{"compound": "amorphous SiO2 surface bearing 4.1 OH groups per nm²", "system": "reaction [C4H10O2Si]H* + HfCl4 → [C4H10O2Si]HfCl3* + HCl at a full inhibitor layer of butyltrihydroxysilane (bound by Si(nBu)(OH)3 + H* → SiC4H11O2* + H2O; 2.8 per nm²), 1.45 nm² of surface per supercell", "method": "rev-vdW-DF2//r²SCAN+rVV10", "remark": "not checked against measurements; one patch of a glass that a learned potential made; the slab has a lower form", "transition-state energy relative to the separated reactants [eV]": -0.63, "reaction barrier from the adsorbed state [eV]": 0.72, "final-state energy with products adsorbed, relative to reactants at infinite separation [eV]": -0.79, "ΔE, separated reactants → separated products [eV]": -0.44}
{"compound": "a-InGaZnO4 model prepared by cooling at 3 K/ps", "system": "Zn atom (bonded to 5 O; 3.89 Å from the defect) at an O vacancy (charge +2; the missing O was bonded to 2 In, 1 Ga and 1 Zn; nearest metals Zn at 2.0 Å, In at 2.4 Å, Ga at 2.6 Å, In at 2.8 Å and Zn at 3.2 Å)", "method": "r²SCAN", "remark": "not checked against measurements; a learned potential made the glass; without the cell's charged background, about 0.2 eV higher per unit of positive charge; with the core hole its sign may differ", "initial-state ΔBE(Zn 1s) vs. the Zn mean in the defect-free film [eV]": -0.20, "initial-state Zn 1s core-level shift (CLS) from the same atom's binding energy in the pristine structure [eV]": -0.05}